Computed values

ScAu5Si (P4/mmm) by r2SCAN+SOC => density of states within about 0.2 eV of the Fermi energy 0.455 states/eV per atom